Simulation summary

r2SCAN with half a core hole run on amorphous In-Ga-Zn oxide (In:Ga:Zn = 3:2:1), O atom (neighbours Ga at 1.81 Å (which has 4 O), Zn at 2.00 Å (4 O), In at 2.08 Å (5 O); 2.46 Å from the defect) at an O vacancy (charge +2; the missing O was bonded to 1 In, 1 Ga and 1 Zn; nearest metals In at 2.2 Å, Ga at 2.5 Å, Zn at 2.7 Å, Zn at 2.7 Å and In at 3.5 Å) (remark: such values missed their lab check; a learned potential made the glass) finished: oxygen K-edge absorption threshold shift ΔE relative to the same atom in the absence of the defect = 0.26 eV, shift of the intensity-weighted mean energy of the O K-edge absorption vs. the same atom with the defect absent = -0.18 eV
r2SCAN with half a core hole run on non-crystalline In-Ga oxide of metal composition In:Ga = 2:1, O atom (of a hydroxyl; neighbours Ga at 1.91 Å (which has 5 O), Ga at 2.08 Å (5 O), In at 2.52 Å (6 O); H at 0.978 Å; 0.98 Å from the defect) at interstitial H (charge +1; as a hydroxyl; nearest metals Ga at 2.4 Å, In at 2.4 Å, Ga at 2.6 Å, Ga at 2.6 Å and In at 2.8 Å) (remark: such values missed their lab check; a learned potential made the glass; includes a lasting rearrangement of the glass) finished: oxygen K-edge absorption threshold shift ΔE relative to the same atom in the absence of the defect = 1.77 eV, shift of the intensity-weighted mean energy of the O K-edge absorption vs. the same atom with the defect absent = 1.40 eV